Simulation summary

We ran MACE-MPA-0 (machine-learned potential) on neutral palladium on the silicon site in TiPd₅Si (P4/mmm, tetragonal) (28-atom simulation cell, with respect to the elemental phases) and found that its energy of formation is 3.1 eV.

We ran vdW-DF-C09 on a neutral Ge-on-Si antisite in Hf4GeSi (I422) (24-atom cell, from the pure elements) (remark: doubtful: it includes the strain energy of another functional's geometry) and found that its energy of formation is 0.2 eV.

When neutral nitrogen on the carbon site in Ti₄Si₂CN (P-3m1, trigonal) (32-atom simulation cell, with respect to the elemental phases) is calculated with r2SCAN, the energy of formation is -1.9 eV.

We ran HSE06 on a neutral Ni vacancy in Ni3Cu3S8 (R-3m) (28-atom cell, from the pure elements) (remark: doubtful: it includes the strain energy of another functional's geometry) and found that its energy of formation is 3.7 eV.

When a neutral missing aluminum atom (next to 1 As and 3 P) in ordered In₀.₅Al₀.₅P₀.₇₅As₀.₂₅ (P3m1, trigonal) (32-atom simulation cell, with respect to the elemental phases) is calculated with MACE-MPA-0 (machine-learned potential), the energy of formation is 3.7 eV.

When neutral platinum on the iridium site (next to 8 Al and 2 Cu) in Ir₂PtCuAl₈ (P422, tetragonal) (24-atom simulation cell, with respect to the elemental phases) is calculated with r2SCAN, the energy of formation is 0.0 eV.

We ran PET-OMat-S (machine-learned potential) on a neutral missing cobalt atom (6-fold site) in Co₅Se₈ (I-4m2, tetragonal) (26-atom supercell, Se-rich conditions) and found that its energy of formation is 0.9 eV.

When a neutral missing gallium atom in WNi₆Ga (P4/mmm, tetragonal) (32-atom simulation cell, with respect to the elemental phases) is calculated with PBEsol, the energy of formation is 2.2 eV.